{"compound": "ordered Ge0.75Si0.25Te", "space_group": "R3m", "method": "r2SCAN+rVV10", "mass density [g/cc]": 5.88, "signed distance to the hull of all other phases (positive above) [meV/atom]": 106, "cohesion energy [eV per atom]": 3.34}
{"compound": "Th2Tl3", "space_group": "P4/m", "method": "r2SCAN", "volume per atom [A^3/atom]": 29}
{"compound": "Sr4HfTi3O12", "space_group": "I4mm", "method": "HSE06", "mass density [g/cc]": 5.78, "signed distance to the hull of all other phases (positive above) [meV/atom]": 19}
{"compound": "Sc2Zr3C4", "space_group": "C2/m", "method": "r2SCAN", "bulk modulus B_0 [GPa]": 158}
{"compound": "IrSb", "space_group": "P63/mmc", "method": "PBEsol", "bulk modulus B_0 [GPa]": 181}
{"compound": "monocalcium aluminate", "space_group": "P21/c", "method": "r2SCAN", "net magnetization [μB/atom]": 0.0}
{"compound": "Ni2PdSe2", "space_group": "I4/mmm", "method": "r2SCAN", "mass density [g/cc]": 8.10, "signed distance to the hull of all other phases (positive above) [meV/atom]": 19, "cohesion energy [eV per atom]": 3.98, "density of states at the Fermi energy [per eV per atom]": 0.57}
{"compound": "Zr2O", "space_group": "P312", "method": "r2SCAN", "300 K resistivity of 8-nm-wide square nanowires from r2SCAN, corrected for spin-orbit interaction where applicable [uOhm cm]": 64.8, "Drude relaxation time at 300 K (r2SCAN, with any spin-orbit correction) [fs]": 9.0, "phonon-limited resistivity at 77 K from the Ziman formula (r2SCAN, including any spin-orbit correction) [uOhm cm]": 15.66, "Drude plasma energy at the r2SCAN level, with any correction for the spin-orbit interaction [eV]": 2.13, "phonon-limited TCR at 300 K (r2SCAN, including any SOC correction) [% per K]": 0.384, "resistivity along the most resistive direction divided by that along the least resistive (r²SCAN, any spin-orbit correction included)": 5.64}
{"compound": "FeIr5", "space_group": "Cmmm", "method": "phonons alone in PBEsol, with the spins held in order, at 300 K", "phonon-limited electron mean free path at 300 K [nm]": 5.2, "ρ_ph(300 K) [uOhm cm]": 18.10}
{"compound": "γ-Zn3(PO4)2", "space_group": "P21/c", "method": "r2SCAN", "formation enthalpy [eV per atom]": -2.1, "observed": "Zn3(PO4)2 (phase not stated): formation enthalpy = -2892 kJ/mol (298 K)"}
{"compound": "ScInS3", "space_group": "Cmc21", "method": "r2SCAN+rVV10", "lattice contribution to the thermal conductivity along a at 300 K (Boltzmann transport, r2SCAN functional) [W/(m·K)]": 8.15, "b-axis lattice thermal conductivity at 300 K from the Boltzmann transport equation with r2SCAN [W/(m·K)]": 1.40, "c-axis lattice thermal conductivity at 300 K from the Boltzmann transport equation with r2SCAN [W/(m·K)]": 5.92, "cutoff MFP giving half of the total lattice thermal conductivity at 300 K by the BTE with the r2SCAN meta-GGA [nm]": 59.0, "isotopically pure average lattice thermal conductivity at 300 K (r2SCAN, BTE) [W/(m·K)]": 5.17, "four-phonon contribution to the total scattering rate of heat-carrying phonons at 300 K (BTE, r2SCAN) [%]": 11.6}
{"compound": "(111)-oriented Mn3Os13 surface", "space_group": "Amm2", "method": "r2SCAN", "surface energy σ [J/m²]": 2.6}
{"compound": "shortite Na2Ca2(CO3)3", "method": "r2SCAN+rVV10", "net magnetization [μB/atom]": 0.0}
{"compound": "Hf5Si3", "space_group": "P63/mcm", "method": "r2SCAN", "bulk modulus B_0 [GPa]": 147}
{"compound": "(001)-oriented Ti2Pd2Au surface", "space_group": "Cmcm", "method": "PBEsol", "surface energy σ [J/m²]": 1.7}
{"compound": "In2AlAs3", "space_group": "I-4m2", "method": "r2SCAN+rVV10", "LTC in the direction of easiest heat flow at 300 K from the phonon Boltzmann equation at the r2SCAN level [W/(m·K)]": 20.22}
{"compound": "zinc-blende calcium oxide", "method": "HSE06, of the electrons alone, at long wavelengths", "birefringence": 0.000, "index of refraction": 1.702, "observed": "CaO (Fm-3m): refractive index = 1.838 (free lime in clinker)"}
{"compound": "Sc2AsTe", "space_group": "R-3m", "method": "r2SCAN", "net magnetization [μB/atom]": 0.0}
{"compound": "Ti5Nb3", "space_group": "P4/mmm", "system": "(110) surface", "method": "PBEsol", "work function [eV]": 4.7}
{"compound": "InSe3", "space_group": "P1", "method": "rev-vdW-DF2", "formation enthalpy [eV per atom]": -0.2}
{"compound": "Cu3TaTeS3", "space_group": "R3m", "method": "r2SCAN+rVV10", "net magnetization [μB/atom]": 0.0}
{"compound": "NiTiTeO6", "space_group": "P-31c", "method": "HSE06", "mean free path above which phonons carry half of the heat at 300 K (Boltzmann transport, HSE06) [nm]": 29.5, "four-phonon scattering fraction for heat-carrying phonons at 300 K (BTE, HSE06) [%]": 7.0, "fraction of bulk lattice thermal conductivity retained at a grain size of 50 nm at 300 K (HSE06) [%]": 61.3}
{"compound": "CaLa4Si3O13", "space_group": "P-3", "method": "r2SCAN", "mass density [g/cc]": 5.10, "signed distance to the hull of all other phases (positive above) [meV/atom]": -41, "cohesion energy [eV per atom]": 6.84}
{"compound": "MnOs", "space_group": "Pmma", "system": "(011) surface", "method": "r2SCAN", "surface energy σ [J/m²]": 2.4}
{"compound": "TiCl2F", "space_group": "Immm", "method": "r2SCAN+U+rVV10", "maximum atomic magnetic moment μ_max [μB]": 0.67, "volume magnetization μ_0M [T]": 0.00, "ferromagnetic stabilization energy relative to the lowest competing magnetic order [meV per magnetic atom]": -10}
{"compound": "Ba2SrY2Cu2PtO10", "space_group": "C2/m", "method": "Boltzmann equation in r2SCAN+U", "remark": "without scattering by spins", "κ_L,max/κ_L,min (r2SCAN+U, 300 K)": 1.53, "lattice thermal conductivity along the least conductive direction at 300 K (r2SCAN+U) [W/(m·K)]": 2.93, "orientation-averaged phonon thermal conductivity at T = 300 K from r²SCAN+U Boltzmann transport calculations [W/(m·K)]": 3.87}
{"compound": "ordered Mg0.5Hg0.5Te", "space_group": "I-42d", "method": "r2SCAN+rVV10, from the elastic constants", "polycrystalline longitudinal sound velocity [km s⁻¹]": 3.14, "polycrystalline shear wave velocity v_s [km s⁻¹]": 1.49, "elastic Debye temperature [K]": 152}
{"compound": "MgTi4N5", "space_group": "Immm", "method": "r2SCAN", "shear modulus μ [GPa]": 200.9, "E [GPa]": 482}
{"compound": "Hg2Cd2TeSe3", "space_group": "C2", "system": "temperature: 300, mass of: Hg, mass: 65.4", "method": "Boltzmann equation in r2SCAN+rVV10, with Hg's mass set to 65.4", "average phonon linewidth-to-frequency ratio at 300 K from the r2SCAN Boltzmann transport equation with the mass of one element modified [%]": 10.83}
{"compound": "Li2BeI4", "space_group": "Pnma", "method": "r2SCAN+rVV10", "formation enthalpy [eV per atom]": -1.1}
{"compound": "ordered MgTe0.5Se0.5", "space_group": "R3m", "system": "temperature: 500", "method": "r2SCAN+rVV10", "LTC in the direction of easiest heat flow at 500 K from the phonon Boltzmann equation at the r2SCAN level [W/(m·K)]": 7.02, "isotopically pure average lattice thermal conductivity at 500 K (r2SCAN, BTE) [W/(m·K)]": 6.72, "four-phonon contribution to the total scattering rate of heat-carrying phonons at 500 K (BTE, r2SCAN) [%]": 24.3, "cutoff MFP giving half of the total lattice thermal conductivity at 500 K by the BTE with the r2SCAN meta-GGA [nm]": 44.1, "lattice contribution to the thermal conductivity along a at 500 K (Boltzmann transport, r2SCAN functional) [W/(m·K)]": 7.02, "b-axis lattice thermal conductivity at 500 K from the Boltzmann transport equation with r2SCAN [W/(m·K)]": 7.02}
{"compound": "Mo2Si", "space_group": "Fddd", "method": "r2SCAN", "formation enthalpy [eV per atom]": -0.3}